compound & case & method & frequency at which the normalised accumulated lattice thermal conductivity reaches 50% [1/cm] & frequency at which the normalised accumulated lattice thermal conductivity reaches 90% [1/cm] \\
\hline
half-Heusler CoSbZr & at 600 K & r²SCAN & 115 & 188 \\